DD-RSH-CAM predicts that Mo-site Ba in molybdenite (molybdenum(IV) sulfide) (space group P63/mmc) (remark: this charge state isn't settled) has a distance from the Ba atom to its nearest neighbour, S (charge 0) of 2.66 Å, a displacement of the Ba atom from the lattice site (charge 0) of 0.87 Å, a distance from the Ba atom to its nearest neighbour, S (charge -1) of 2.68 Å, a displacement of the Ba atom from the lattice site (charge -1) of 0.68 Å, a distance from the Ba atom to its nearest neighbour, S (charge -4) of 2.74 Å and a displacement of the Ba atom from the lattice site (charge -4) of 0.13 Å.